First-principles data

crystal	method	valence offset (film less substrate) [eV]	conduction offset (film less substrate) [eV]
SrHfO₃(001)/Ba₃Nb₂O₈(011̄2) heterojunction	r²SCAN+rVV10 with HSE06 band edges	0.49	0.05
ZnTiO₃(0001)/MgS(100) heterojunction	r²SCAN+rVV10 with HSE06 band edges	-1.71	-0.79
SrZrN₂(101̄4)/BaCu₂S₂(001) heterojunction	r²SCAN+rVV10 with HSE06 band edges	-0.81	-1.70
CsICl₂(112̄0)/KO(110) heterojunction	r²SCAN+rVV10 with HSE06 band edges	-1.76	-2.79
RbYS₂(0001)/RuAl₂(001) heterojunction	r²SCAN+rVV10 with HSE06 band edges	-0.59	2.04
Pb₂O₃(100)/Cu₃VSe₄(110) heterojunction	r²SCAN+rVV10 with HSE06 band edges	-1.37	-1.08
AlP(110)/Th₃Sb₄(110) heterojunction	r²SCAN+rVV10 with HSE06 band edges	-1.31	0.82
P63mc ZnO(10-10) on 4H SiC(11-20)	r²SCAN+rVV10 with HSE06 band edges	-1.78	-2.40